Simulation summary

polar Pca2₁ HfO2 containing Gd on 6.25% of cation sites together with compensating O-site vacancies on 1.56% of O sites (Hf30Gd2O63 SQS (one configuration), (111) film strained biaxially by -1%, collective polarization reversal, o-t-o path) was studied in r2SCAN meta-GGA (remark: the same calculation in r2SCAN+rVV10 missed its lab check; real films switch at far lower fields), where its intrinsic E_c from the steepest slope of the path (forward) equals 14.3 MV/cm and its intrinsic coercive field from max. dE/dP along the path, backward switching equals 11.4 MV/cm.
Within DFT-LDA, ZrO2 (polar orthorhombic, No. 29) doped with La and Nb on 6.25% and 6.25% of the cation sites respectively (0% biaxially strained (001) film, disorder represented by a single Zr28La2Nb2O64 SQS, concerted polarization flip, polar and spacer layers exchanging roles) (remark: the same calculation in r2SCAN+rVV10 missed its lab check; real films switch at far lower fields) is found to have an intrinsic E_c from the steepest slope of the path (forward) of 6.4 MV/cm and an intrinsic coercive field from max. dE/dP along the path, backward switching of 7.3 MV/cm.
polar Pca2₁ ZrO2 containing Ca on 6.25% of cation sites together with compensating O-site vacancies on 3.12% of O sites ((111) film, 0% biaxial strain, Zr30Ca2O62 SQS cell, homogeneous polarization switching via Pbcm with O crossing the cation planes) was studied in r²SCAN+rVV10 (remark: this method missed its lab check; the polar phase is strongly distorted; real films switch at far lower fields), where its intrinsic E_c from the steepest slope of the path (forward) equals 14.1 MV/cm and its intrinsic coercive field from max. dE/dP along the path, backward switching equals 18.6 MV/cm.
Ti-substituted Pca2₁ ZrO2, 12.5% of cation sites (Zr28Ti4O64 SQS (one configuration), (111) film strained biaxially by -2%, collective polarization reversal, o-t-o path) was studied in DFT (PBEsol) (remark: the same calculation in r2SCAN+rVV10 missed its lab check; the tetragonal structure is distorted; real films switch at far lower fields), where its intrinsic E_c from the steepest slope of the path (forward) equals 11.1 MV/cm and its intrinsic coercive field from max. dE/dP along the path, backward switching equals 9.5 MV/cm.